Simulation summary

According to vdW-DF2, ZrSn2S6 (space group P-31m) (remark: without LO-TO splitting) has a highest optical phonon frequency at Γ of 296 cm^-1.